Computed values

Crystal & Case & Functional & Remark & Result \\
\hline
amorphous SiO2 with 4.1 Si-CH3 per nm² & recoil ejection of Si(CH3)2 from the surface, kick along the outward normal to the group Si(CH3)2 as a whole, which has 2 Si-O bonds to the surface and whose Si lies 2.64 Å below the highest atom, 1.45 nm² cell at 0 K, one trajectory after a recoil of 15.83 eV, the departing fragment being the kicked atoms with any ligands that hung on them, less any that have broken away & r2SCAN molecular dynamics & a learned potential made the glass & μ of the departing fragment within its integration spheres at 72.18 fs 0.00 μ_B; μ of the departing fragment within its integration spheres at 89.35 fs 0.10 μ_B; μ of the departing fragment within its integration spheres at 116.35 fs 0.00 μ_B; μ of the departing fragment within its integration spheres at 150.71 fs 0.00 μ_B; μ of the departing fragment within its integration spheres at 189.79 fs 0.00 μ_B; μ of the departing fragment within its integration spheres at 233.27 fs 0.00 μ_B \\
initially bare amorphous HfO2 surface with O replaced by 2 F (10.0 per nm²) & recoil ejection of HfF from the surface, outward-normal kick to the whole HfF group incl. shared ligands, 5 Hf-O, 2 Hf-F and 1 F-Hf bonds to the surface, Hf 3.97 Å below the highest atom, 1.19 nm² cell, 0 K, one trajectory, 21.07 eV recoil, departing fragment = kicked atoms plus ligands that stayed on them, minus any that broke away & r2SCAN molecular dynamics & may be off, as the trajectory didn't conserve energy well; a learned potential made the glass & μ of the departing fragment within its integration spheres at 109.79 fs 0.00 μ_B; μ of the departing fragment within its integration spheres at 130.51 fs 0.00 μ_B; μ of the departing fragment within its integration spheres at 154.87 fs 0.00 μ_B; μ of the departing fragment within its integration spheres at 191.81 fs 0.00 μ_B; μ of the departing fragment within its integration spheres at 239.66 fs 0.00 μ_B; μ of the departing fragment within its integration spheres at 298.92 fs 0.00 μ_B \\
monolayer of MoS2, then modified (S replaced by Cl: 8.6 per nm²) & recoil ejection of MoCl from the surface, kick along the outward normal to the group MoCl as a whole with ligands that it shared with its neighbours, which has 3 Mo-S, 2 Mo-Cl and 2 Cl-Mo bonds to the surface and whose Mo lies 1.97 Å below the highest atom, 1.40 nm² cell at 0 K, one trajectory after a recoil of 12.84 eV, the departing fragment being the kicked atoms with any ligands that hung on them, less any that have broken away & r2SCAN molecular dynamics & - & μ of the departing fragment within its integration spheres at 13.7 fs 0.00 μ_B; μ of the departing fragment within its integration spheres at 27.91 fs 1.69 μ_B; μ of the departing fragment within its integration spheres at 47.71 fs 2.55 μ_B; μ of the departing fragment within its integration spheres at 68.32 fs 2.64 μ_B; μ of the departing fragment within its integration spheres at 92.84 fs 2.45 μ_B; μ of the departing fragment within its integration spheres at 117.77 fs 2.53 μ_B \\
initially clean Cu(111) surface with H at a coverage of 9.1 × 10¹⁴ cm⁻² & recoil ejection of CuH from the surface, CuH incl. shared ligands, outward surface-normal recoil of 5.359 eV (one trajectory), 9 Cu-Cu, 1 Cu-H, 2 H-Cu surface bonds, Cu 0.93 Å below the top atom, 0.66 nm² cell, 0 K, fragment: kicked atoms plus attached ligands, detached ones removed & r2SCAN molecular dynamics & - & μ of the departing fragment within its integration spheres at 13.99 fs 0.00 μ_B; μ of the departing fragment within its integration spheres at 27.11 fs 0.00 μ_B; μ of the departing fragment within its integration spheres at 40.23 fs 0.00 μ_B; μ of the departing fragment within its integration spheres at 55.63 fs 0.00 μ_B; μ of the departing fragment within its integration spheres at 75.43 fs 0.00 μ_B; μ of the departing fragment within its integration spheres at 99.63 fs 0.00 μ_B \\
reconstructed OH-terminated amorphous Al2O3 surface with 3.6 HCl/nm² added & recoil ejection of AlCl(OH2) from the surface, centre-of-mass kick of 10.38 eV on AlCl(OH2) along the outward normal, anchored by 3 Al-O bonds, Al 1.47 Å under the highest atom, 1.11 nm² cell, 0 K, one trajectory, fragment defined as the kicked atoms plus attached ligands, excluding any that came off & r2SCAN molecular dynamics & may be off, as the trajectory didn't conserve energy well; a learned potential made the glass & μ of the departing fragment within its integration spheres at 141.47 fs 0.00 μ_B; μ of the departing fragment within its integration spheres at 189.79 fs 0.00 μ_B; μ of the departing fragment within its integration spheres at 247.18 fs 0.00 μ_B \\
Br-substituted H:Si(100)-(2×1) (1.7 Br/nm² replacing H, originally one H per dimer atom) & recoil ejection of SiBr from the surface, kick along the outward normal to the group SiBr as a whole, which has 3 Si-Si bonds to the surface and whose Si lies 2.08 Å below the highest atom, 1.18 nm² cell at 0 K, one trajectory after a recoil of 19.06 eV, the departing fragment being the kicked atoms with any ligands that hung on them, less any that have broken away & r2SCAN molecular dynamics & - & μ of the departing fragment within its integration spheres at 72.09 fs 0.00 μ_B; μ of the departing fragment within its integration spheres at 85.89 fs 0.00 μ_B; μ of the departing fragment within its integration spheres at 98.18 fs 0.02 μ_B \\